Calculated properties

[Al(C₄H₅O₆)(H₂O)₄]²⁺ dissolved in water, octahedral, singlet, ligand bound by 1 alcohol OH and 1 carboxyl O, protonated at alcohol O, carboxyl O and coordinated alcohol O; ligand, in any protonation state: L-tartrate by B3LYP-D4/C-PCM with no outer waters -> bond length from Al to the ligand's carboxyl O 1.851 Å, bond length from Al to the ligand's alcohol OH 1.915 Å, shortest bond length from Al to water 1.892 Å, longest bond length from Al to water 1.931 Å
[Al(C₃H₇NO₂)(OH)(H₂O)₄]²⁺ dissolved in water, octahedral, singlet, ligand bound by 1 carboxyl O, protonated at amine N; ligand, in any protonation state: L-alaninate by B3LYP-D4/C-PCM with no outer waters -> bond length from Al to the ligand's carboxyl O 1.893 Å, bond length from Al to hydroxide 1.775 Å, shortest bond length from Al to water 1.938 Å, longest bond length from Al to water 1.975 Å